Computed values

- rhombohedral barium bismuthate (R-3): optB88-vdW lowest zone-center optical phonon frequency (negative if imaginary) 24.17 cm-1
- ordered ZnS0.5Te0.5 (I-42d): DFT (PBEsol) enthalpy of formation -0.58 eV per atom
- VFeF6 (R-3), (0001) plane strained biaxially by +1%: MACE-MPA-0 (machine-learned potential) lowest zone-center optical phonon frequency (negative if imaginary) 32.04 cm-1
- MgAl2Se4 (I-42m), (001) plane strained biaxially by -1.5%: DFT (PBEsol) lowest zone-center optical phonon frequency (negative if imaginary) 82.85 cm-1, average high-frequency dielectric constant 5.769, n_∞ (orientational average) 2.402, birefringence (n_e − n_o) -0.085
- Ru2Ga2Ge (P-3m1): r2SCAN+D3(BJ)-ATM theoretical electronic band gap 0.00 eV
- Cs2Na2HgAs2 (R-3m): PET-OMat-S+D3(BJ) (machine-learned potential) enthalpy of formation -0.33 eV per atom
- BaSr (P-6m2): PET-OMat-S (machine-learned potential) average volume per atom 59.0 Å3/atom
- Li2MgH4 (I4/mmm): r2SCAN+D4 average volume per atom 10.1 Å3/atom
- Pt2NiIn (P4/mmm): PBEsol+DMFT maximum long-time d-shell magnetic moment in the paramagnetic phase 0.466 μB, largest equal-time local magnetic moment of any d shell 1.042 μB, quasiparticle mass renormalisation 2.190
- Sc3Al2N5 (C2/m): PET-MAD-S 1.6 (machine-learned potential) bulk elastic modulus 212 GPa
- Zn3PI3 (Pm), -3.6% strain applied along the [100] axis: r2SCAN+D4 theoretical smallest valence-to-conduction band gap at the same k-point 2.499 eV
- NbAu (Cmme): DFT (LDA) enthalpy of formation -0.15 eV per atom